DFT results

Formula	Symmetry	Method	Remark	ΔE$_f$ [eV atom⁻¹]
Co2PtPdSi2	P4mm	SCAN	doubtful: it includes the strain energy of another functional's geometry	-0.5
Cd2TiSe2S2	Fmm2	PET-OMAD-S (machine-learned potential)	-	-0.7
MoHfSi	Fmmm, No. 69	vdW-DF3-opt2	-	-0.5
Mo$_3$V$_3$Si$_2$	R32, No. 155	DFT-PBEsol	-	-0.5
Zr2VN3	Immm	DFT-PBEsol	-	-1.6
Pb6CdTe7	I4/mmm	PET-OMAD-S (machine-learned potential)	-	-0.3
CuPdP	P4/nmm	DFT (r2SCAN)	-	-0.2
HfSr$_2$S$_4$	Pbam, No. 55	SevenNet-l3i5+D3(BJ) (machine-learned potential)	-	-2.0
Ti$_3$La	Cmmm, No. 65	BEEF-vdW	-	0.4
Hf2Ru	P4/mmm	MACE-MPA-0 (machine-learned potential)	-	-0.5
CoAgCu3	R3m	MACE-MPA-0 (machine-learned potential)	-	0.2
Sc3BrCl2I6	Cm	r2SCAN+D3(BJ)	-	-1.7
InCuSiTe$_4$	I$\bar{4}$, No. 82	DFT (r2SCAN)	-	-0.2
In$_5$P$_2$N$_2$Sb	Cm, No. 8	DFT-PBEsol	-	0.1
SnZnZrCd	Pmmm, No. 47	hybrid DFT (HSE06)	doubtful: it includes the strain energy of another functional's geometry	-0.3
LaTi2Mn3	P4/mmm	DFT (r2SCAN)	doubtful	0.0
Y$_5$SbAs$_4$	Immm, No. 71	hybrid DFT (HSE06)	-	-1.7
Al$_4$CuIr$_2$	R$\bar{3}$m, No. 166	DFT (LDA)	doubtful: it includes the strain energy of another functional's geometry	-0.7
AlMgTlCl$_6$	P312, No. 149	vdW-DF2	-	-1.8
In$_6$AlAs$_6$Bi	R3m, No. 160	DFT (r2SCAN)	-	-0.3
ZnAg$_2$SiS$_2$Se$_2$	Fmm2, No. 42	DFT-PBEsol	-	-0.4
LaPd2Sn	R-3m	rSCAN	-	-0.9
PbHgCu$_2$S$_2$Se$_2$	Fmm2, No. 42	hybrid DFT (HSE06)	-	-0.3
Mg$_4$S$_5$O$_3$	R3, No. 146	r2SCAN+D3(BJ)-ATM	-	-1.5